Calculated properties

According to transition-state theory on r2SCAN+rVV10, the reaction C11H26NSi* → C8H17* + C3H9NSi* at a full inhibitor layer of (dimethylamino)dimethyl(octyl)silane (bound by SiMe2(nOct)(NMe2) → SiC11H26N* + CH3*; 1.3 per nm²) on pristine W(110) (1.48 nm² cell) (remark: this method missed its lab check on layers' densities and losses; an unconfirmed saddle; faster ways of decomposing weren't searched; the product can fall back, so it assumes a further step that takes 1 s; the products may lie far above their lowest places; the saddle may be that of another motion; with estimated vibrations) has a log10(r_net / s⁻¹) per site at 150 °C, competing reactions neglected of 1.7, a log10(r_net / s⁻¹) per site at 250 °C, competing reactions neglected of 1.3, a log10(r_net / s⁻¹) per site at 350 °C, competing reactions neglected of 1.1 and a log10(r_net / s⁻¹) per site at 450 °C, competing reactions neglected of 1.0.

At the HSE06-D3(BJ)//r2SCAN+rVV10 level, the reaction O-H* + Mo(MeCp)(CO)2(NO) → O-Mo(CO)2(NO)* + MeCpH (Mo(MeCp)(CO)2(NO) = dicarbonyl(methylcyclopentadienyl)(nitrosyl)molybdenum) at a full inhibitor layer of acetic acid (bound by AcOH + OH* → C2H3O2* + H2O; 3.4 per nm²), less one molecule per cell, on amorphous SiO2 with 4.1 OH/nm² (1.45 nm² cell) (remark: not checked against measurements; one patch of a glass that a learned potential made; the slab has a lower form) shows a reaction energy from the separated reactants to the adsorbed products of -0.32 eV and a reaction energy to the fully separated products, referenced to the separated reactants of 0.25 eV.

According to transition-state theory on rev-vdW-DF2//r2SCAN+rVV10, the reaction Ru(EtCp)2 → C14H17Ru* + H* (by C-H scission; Ru(EtCp)2 = bis(ethylcyclopentadienyl)ruthenium) at a full inhibitor layer of (3-aminopropyl)triethoxysilane (bound by APTES → SiC9H22NO3* + ½ H2; 1.3 per nm²) on pristine Ru(0001) (1.57 nm² cell, gas at 10 Pa) (remark: not checked against measurements; assumes that the H is carried off; the inhibitors move aside, over an unknown barrier; with estimated vibrations) has a log10(r_net / s⁻¹) per site at 150 °C, competing reactions neglected of 1.1, a log10(r_net / s⁻¹) per site at 250 °C, competing reactions neglected of 0.6 and a log10(r_net / s⁻¹) per site at 350 °C, competing reactions neglected of 0.3.

At the transition-state theory on ωB97M-V//r2SCAN+rVV10 level, the reaction O-H* + SiCl4 → O-SiCl3* + HCl on amorphous HfO2 with 6.7 OH/nm² (1.19 nm² cell, gas at 10 Pa) (remark: r2SCAN+rVV10 missed its lab check on sticking probabilities; a lower path may exist; an adduct forms first, over the path's highest saddle; one patch of a glass that a learned potential made; the saddle may be that of another motion) shows an Ea(from adsorbed state, 250 °C) in the Arrhenius rate law of 0.80 eV, a log10 of the rate constant from the adsorbed state in s⁻¹ at 250 °C of 6.5, a common logarithm of the rate coefficient for the reverse process (per second) at 250 °C of 6.0 and a log10 of the reactive sticking probability at 250 °C of -2.6.

According to transition-state theory on optB88-vdW//r2SCAN+rVV10, tricarbonyl(trimethylenemethane)ruthenium adsorbed on a full inhibitor layer of butanethiol (bound by BuSH → C4H9S* + ½ H2; 5.9 per nm²), less one molecule per cell, on pristine Cu(100) (1.01 nm² cell, gas at 10 Pa) (remark: not checked against measurements; the reference layer relaxed to a lower form; with estimated vibrations) has a log10 of the equilibrium fractional coverage of the molecular (non-dissociated) precursor state at 250 °C, ignoring its reactions of -9.3.

According to transition-state theory on HSE06-D3(BJ)//r2SCAN+rVV10, the reaction Ru(acac)2(CO)* + H2 → RuH(acac)(CO)* + Hacac on amorphous TiO2 with 4.1 OH per nm², carrying the product of Ru(acac)2(CO)2 → Ru(acac)2(CO)* + CO (1.46 nm² cell, gas at 10 Pa) (remark: not checked against measurements; one patch of a glass that a learned potential made) has a log10(r_net / s⁻¹) per site at 150 °C, competing reactions neglected of -9.0, a log10(r_net / s⁻¹) per site at 250 °C, competing reactions neglected of -6.9, a log10(r_net / s⁻¹) per site at 350 °C, competing reactions neglected of -5.5 and a log10(r_net / s⁻¹) per site at 450 °C, competing reactions neglected of -4.5.

At the transition-state theory on optB88-vdW//r2SCAN+rVV10 level, the reaction [C2H5S]* + Ru(EtCp)2 → EtCp* + [C2H5S]Ru(EtCp) (Ru(EtCp)2 = bis(ethylcyclopentadienyl)ruthenium) at a full inhibitor layer of diethyl sulfide (bound by Et2S → C2H5S* + C2H5*; 2.2 per nm²) on bare TiN(100) (1.78 nm² cell, gas at 10 Pa) (remark: not checked against measurements; an unconfirmed saddle; with estimated vibrations) shows an Ea(from adsorbed state, 250 °C) in the Arrhenius rate law of 1.44 eV, a log10 of the rate constant from the adsorbed state in s⁻¹ at 250 °C of -0.4, a common logarithm of the rate coefficient for the reverse process (per second) at 250 °C of 12.6 and a log10(r_fwd / s⁻¹) per site at 250 °C, reverse reaction neglected of -5.2.

At the HSE06-D3(BJ)//r2SCAN+rVV10 level, the reaction O-H* + HfCp(NMe2)3 → O-Hf(NMe2)3* + CpH (HfCp(NMe2)3 = (cyclopentadienyl)tris(dimethylamido)hafnium) on 4H-SiC(0001) surface with one OH group bonded to each topmost Si (0.98 nm² cell) (remark: not checked against measurements; on the hexagonally stacked one of this polytype's two terraces; other bonds change too) shows a reaction energy to the fully separated products, referenced to the separated reactants of -1.17 eV.

At the transition-state theory on r2SCAN+rVV10 level, the reaction MoO2Br2 → MoO2Br* + Br* at a full inhibitor layer of butanethiol (bound by BuSH → C4H9S* + ½ H2; 5.9 per nm²) on bare Mo(110) (1.54 nm² cell, gas at 10 Pa) (remark: not checked against measurements; from a constrained structure, not a true saddle; the adsorbed precursor is ionized, so this holds only at about one per cell; the inhibitors move aside, over an unknown barrier; the top may be a constrained point on the way into the layer; with estimated vibrations) shows an Ea(from adsorbed state, 400 °C) in the Arrhenius rate law of 1.86 eV and a log10 of the rate constant from the adsorbed state in s⁻¹ at 400 °C of -1.8.

At the optB88-vdW//r2SCAN+rVV10 level, tricarbonyl(trimethylenemethane)ruthenium adsorbed on a full inhibitor layer of pyridine (bound by pyridine → C5H4N* + H*; 2.0 per nm²) on amorphous MoO3 with 4.1 OH/nm² (model of the native oxide on Mo) (1.46 nm² cell) (remark: not checked against measurements; a structure isn't fully relaxed; one patch of a glass that a learned potential made) shows an adsorption energy for molecular (undissociated) adsorption, negative if favorable of -1.04 eV.